Simulation summary

r2SCAN run on V3Mo2Rh in P4/mmm finished: phonon-induced electrical resistivity parallel to the basal plane at 300 K = 30.11 uOhm cm, e-ph resistivity at 300 K (I ∥ c) = 42.24 uOhm cm, e-ph coupling constant = 0.551, electron mean free path at 300 K = 5.758 nm
PBEsol run on Ca2MgGa3 in R-3m, keeping the Ca2MgAl3 lattice finished: phonon-induced electrical resistivity parallel to the basal plane at 300 K = 14.94 uOhm cm, e-ph resistivity at 300 K (I ∥ c) = 26.23 uOhm cm, e-ph coupling constant = 0.576, electron mean free path at 300 K = 6.429 nm
r2SCAN run on LaCuGe in P-6m2 finished: phonon-induced electrical resistivity parallel to the basal plane at 300 K = 59.26 uOhm cm, e-ph resistivity at 300 K (I ∥ c) = 145.8 uOhm cm, e-ph coupling constant = 0.385, electron mean free path at 300 K = 6.549 nm
r2SCAN run on Mg2AuZn3 in R-3m finished: phonon-induced electrical resistivity parallel to the basal plane at 300 K = 9.710 uOhm cm, e-ph resistivity at 300 K (I ∥ c) = 8.998 uOhm cm, e-ph coupling constant = 0.352, electron mean free path at 300 K = 15.15 nm